Simulation summary

HSE06 run on fluorine substituting for oxygen in amorphous indium gallium zinc oxide (In:Ga:Zn = 2:1:2), in place of an O atom that had two Ga neighbors at 1.78 and 1.91 Å and one In neighbor at 2.15 Å (remark: a learned potential made the glass; not checked against measurements; one site in one model) finished: energy change on filling the oxygen vacancy from ½F2 (charge 0 before and +1 after, Fermi level at the conduction band edge, negative if favourable) = -4.34 eV, energy change on filling the oxygen vacancy from ½F2 (charge +2 before and +1 after, Fermi level at the conduction band edge, negative if favourable) = -3.96 eV
r2SCAN run on O-site F in amorphous In-Zn mixed oxide ([In]:[Zn] = 5:1), O site originally coordinated by Zn (2.07 Å) and three In (2.16, 2.19 and 2.33 Å) (remark: a learned potential made the glass; not checked against measurements; one site in one model) finished: energy change on filling the oxygen vacancy from ½F2 (charge 0 before and +1 after, Fermi level at the conduction band edge, negative if favourable) = -5.29 eV, energy change on filling the oxygen vacancy from ½F2 (charge +2 before and +1 after, Fermi level at the conduction band edge, negative if favourable) = -3.42 eV
HSE06 (relaxed in HSE06) run on fluorine substituting for oxygen in amorphous indium gallium zinc oxide (In:Ga:Zn = 2:1:3), at an O site with original Zn–O bonds of 1.94 and 1.97 Å and In–O bonds of 2.12 and 2.27 Å (remark: a learned potential made the glass; not checked against measurements; one site in one model) finished: energy change on filling the oxygen vacancy from ½F2 (charge 0 before and +1 after, Fermi level at the conduction band edge, negative if favourable) = -4.13 eV, energy change on filling the oxygen vacancy from ½F2 (charge +2 before and +1 after, Fermi level at the conduction band edge, negative if favourable) = -3.94 eV
HSE06 (relaxed in HSE06) run on N on O's site in amorphous In-Ga-Zn oxide (In:Ga:Zn = 4:2:3), at an O site originally bonded to Ga at 1.83 Å, Zn at 2.03 Å, In at 2.18 Å (remark: a learned potential made the glass; not checked against measurements, and a related check on crystals missed; one site in one model) finished: energy change on filling the oxygen vacancy from ½N2 (charge 0 before and -1 after, Fermi level at the conduction band edge, negative if favourable) = 0.13 eV